Computed values

Formula, Symmetry, Case, Functional, Result
ordered Hf0.25Zr0.5Ti0.25O2, "Pm, No. 6", "(010) biaxial strain, ε = -0.5%", PBE, distance from Zr to its farthest first-shell neighbor 2.333 Å; (010) out-of-plane strain 0.360 %
ZrI4, C2/c, -2.25% biaxial strain in the (001) plane, PBE+D3(BJ), distance from Zr to its farthest first-shell neighbor 3.012 Å; (001) out-of-plane strain 1.000 %
ordered Zr0.25Ti0.75O2, "Immm, No. 71", -, r2SCAN, distance from Zr to its farthest first-shell neighbor 2.083 Å
zirconium copper mercury germanide Zr4Cu4HgGe, "Cmmm, No. 65", -, PBEsol, distance from Zr to its farthest first-shell neighbor 3.249 Å
ordered Hf0.25Zr0.75Se2, "C2/m, No. 12", +2.4% uniaxial deformation along [100], r2SCAN, distance from Zr to its farthest first-shell neighbor 2.988 Å; strain averaged over the two transverse directions -0.353 %
zirconium nickel zinc germanide Zr2Ni2ZnGe, "Amm2, No. 38", +2% uniaxial deformation along [010], PBE, distance from Zr to its farthest first-shell neighbor 3.357 Å; strain averaged over the two transverse directions -0.516 %
zirconium ruthenium cobalt germanide ZrRuCo5Ge6, "Cmm2, No. 35", "(010) biaxial strain, ε = -3%", PBEsol, distance from Zr to its farthest first-shell neighbor 3.214 Å; (010) out-of-plane strain 2.356 %
ZrO2, Pca21, -1% biaxial strain in the (001) plane, PBEsol, distance from Zr to its farthest first-shell neighbor 2.236 Å; (001) out-of-plane strain 0.694 %
lead zirconate, "Amm2, No. 38", -, PBE, distance from Zr to its farthest first-shell neighbor 2.244 Å
zirconium titanium palladium silicide Zr2TiPdSi4, "Pm, No. 6", "(010) biaxial strain, ε = +1.2%", r2SCAN, distance from Zr to its farthest first-shell neighbor 3.008 Å; (010) out-of-plane strain -0.950 %
ZrSi2O6, C222, at 8 GPa, PBEsol, distance from Zr to its farthest first-shell neighbor 1.924 Å; (V − V0)/V0 -8.152 %
ordered Hf0.5Zr0.5Cl4, "P2, No. 3", at a pressure of 2 GPa, PBE+D3(BJ), distance from Zr to its farthest first-shell neighbor 2.652 Å; (V − V0)/V0 -10.29 %
ZrTi2N3, Immm, +0.5% biaxial strain in the (010) plane, PBE, distance from Zr to its farthest first-shell neighbor 2.250 Å; (010) out-of-plane strain -0.218 %
Pb2ZrTiO6, Pmm2, -3% uniaxial strain along [010], PBEsol, distance from Zr to its farthest first-shell neighbor 2.429 Å; strain averaged over the two transverse directions 1.500 %
zirconium molybdenum sulfide ZrMo3S8, "Pmm2, No. 25", "(010) biaxial strain, ε = +1.2%", PBE+D3(BJ), distance from Zr to its farthest first-shell neighbor 2.568 Å; (010) out-of-plane strain -0.418 %
ordered Hf0.5Zr0.25Ti0.25O2, "Pm, No. 6", -3.6% uniaxial deformation along [001], PBEsol, distance from Zr to its farthest first-shell neighbor 2.308 Å; strain averaged over the two transverse directions 1.358 %
ordered Hf0.25Zr0.5Ti0.25Si, "Pm, No. 6", "(001) biaxial strain, ε = -3%", r2SCAN, distance from Zr to its farthest first-shell neighbor 2.929 Å; (001) out-of-plane strain 1.621 %
zirconium titanium oxide ZrTi2O6, "C2, No. 5", "(100) biaxial strain, ε = +0.75%", PBEsol, distance from Zr to its farthest first-shell neighbor 1.956 Å
zirconium tantalum silicide ZrTa3Si2, "Pmc21, No. 26", -, PBE, distance from Zr to its farthest first-shell neighbor 3.376 Å
ordered Hf0.25Zr0.75N, "C2/m, No. 12", +2.4% uniaxial deformation along [010], r2SCAN, distance from Zr to its farthest first-shell neighbor 2.337 Å; strain averaged over the two transverse directions -0.641 %
ordered Hf0.25Zr0.75O2, "C222, No. 21", -, LDA, distance from Zr to its farthest first-shell neighbor 2.136 Å
Hf3ZrCN3, "Pmm2, No. 25", "(001) biaxial strain, ε = -2%", PBEsol, distance from Zr to its farthest first-shell neighbor 2.307 Å; (001) out-of-plane strain 1.327 %
Hf3ZrS5Se3, Cm, +1% biaxial strain in the (100) plane, r²SCAN+D3(BJ), distance from Zr to its farthest first-shell neighbor 2.693 Å; (100) out-of-plane strain -0.426 %
ZrTiO4, Pc, -3.6% biaxial strain in the (010) plane, LDA, distance from Zr to its farthest first-shell neighbor 2.172 Å; (010) out-of-plane strain 4.136 %
SrZrSi2, Amm2, -0.5% biaxial strain in the (001) plane, PBEsol, distance from Zr to its farthest first-shell neighbor 2.805 Å; (001) out-of-plane strain 0.769 %
hafnium zirconium nitride HfZr2N3, "P21/m, No. 11", +1.5% uniaxial deformation along [100], PBE, distance from Zr to its farthest first-shell neighbor 2.339 Å; strain averaged over the two transverse directions -0.389 %
hafnium zirconium ruthenium nitride Hf2ZrRuN4, "Pmmm, No. 47", "(001) biaxial strain, ε = +1.6%", r2SCAN, distance from Zr to its farthest first-shell neighbor 2.304 Å; (001) out-of-plane strain -1.196 %
zirconium niobium titanium oxide ZrNbTi2O8, "C222, No. 21", "(010) biaxial strain, ε = +1.6%", PBE, distance from Zr to its farthest first-shell neighbor 2.117 Å; (010) out-of-plane strain -2.198 %
zirconium titanium vanadium silicide ZrTi2VSi4, "Pmm2, No. 25", at a pressure of 16 GPa, PBEsol, distance from Zr to its farthest first-shell neighbor 2.775 Å; (V − V0)/V0 -11.30 %
zirconium platinum sulfide ZrPtS4, "P2/m, No. 10", -1.5% uniaxial deformation along [010], PBE+D3(BJ), distance from Zr to its farthest first-shell neighbor 2.545 Å; strain averaged over the two transverse directions 0.463 %
Zr-Pt-Zn compound Zr4PtZn, "C2/m, No. 12", +3% uniaxial deformation along [100], PBEsol, distance from Zr to its farthest first-shell neighbor 3.839 Å; strain averaged over the two transverse directions -1.132 %
ordered Zr0.5Ti0.5Si, "Pmmn, No. 59", at a pressure of 4 GPa, PBEsol, distance from Zr to its farthest first-shell neighbor 3.002 Å; (V − V0)/V0 -2.878 %